Computed values

Ir2TaMo3N3 in P63mc by r²SCAN => G-modulus 174 GPa, elastic modulus 446 GPa
La4Ga6O15 in Ima2 by r²SCAN => G-modulus 51 GPa, elastic modulus 135 GPa
Al3(NH)(NH2)N2 in P21 by r²SCAN => G-modulus 47 GPa, elastic modulus 111 GPa
PbHfO3 in R3c by r2SCAN+rVV10 => G-modulus 64 GPa, elastic modulus 163 GPa
Cs2AgVTe4 in Fddd by r2SCAN+rVV10 => G-modulus 4 GPa, elastic modulus 12 GPa
SrTi2RuSb in P4/nmm by r²SCAN => G-modulus 40 GPa, elastic modulus 100 GPa
Rb3TlCu2Nb2O2Te6 in P21 by r²SCAN => G-modulus 7 GPa, elastic modulus 18 GPa
MoO(PO4) in Cc by r2SCAN+U => G-modulus 45 GPa, elastic modulus 111 GPa
Na6O(SO4)2 in Fm-3m by r²SCAN => G-modulus 24 GPa, elastic modulus 62 GPa
LaHfF7 in P21/c by r²SCAN => G-modulus 24 GPa, elastic modulus 59 GPa
HfNi2Zn3 in P6/mmm by r²SCAN => G-modulus 71 GPa, elastic modulus 185 GPa
Li4IrPtGa2 in R3m by r²SCAN => G-modulus 38.2 GPa, elastic modulus 101 GPa
B3S4Br in P3121 by r²SCAN => G-modulus 1 GPa, elastic modulus 3 GPa
LaCuO2 in P63/mmc by GGA-PBEsol => G-modulus 27 GPa, elastic modulus 74 GPa
AcCdAsSe in Pmmn by r2SCAN+rVV10 => G-modulus 29 GPa, elastic modulus 75 GPa
Zr3Re10N20 in Pmma by r²SCAN => G-modulus 135 GPa, elastic modulus 340 GPa
HfCu6Zn2Ga4 in Immm by r²SCAN => G-modulus 72 GPa, elastic modulus 183 GPa
NbS in I41md by r²SCAN => G-modulus 103 GPa, elastic modulus 261 GPa
DyRuSi2 in Immm by r²SCAN => G-modulus 53 GPa, elastic modulus 142 GPa
CdBeSe2 in Pna21 by r2SCAN+rVV10 => G-modulus 29 GPa, elastic modulus 75 GPa
LaSI in Pbca by r²SCAN => G-modulus 17 GPa, elastic modulus 45 GPa
ThNi2Si2 in I4/mmm by r²SCAN => G-modulus 82 GPa, elastic modulus 210 GPa
Sc3CO2 in P-3m1 by r²SCAN => G-modulus 119 GPa, elastic modulus 289 GPa
Ni3Nb7O20 in P-1 by r²SCAN => G-modulus 77 GPa, elastic modulus 202 GPa